First-principles data

At the r2SCAN+rVV10 level, C₁₄H₁₀N₂O (P1̄, no. 2) shows a C11 of 27.4 GPa, a C12 of 10.8 GPa, a C13 of 14.2 GPa, a C22 of 27.4 GPa, a C23 of 8.6 GPa and a C33 of 14.6 GPa.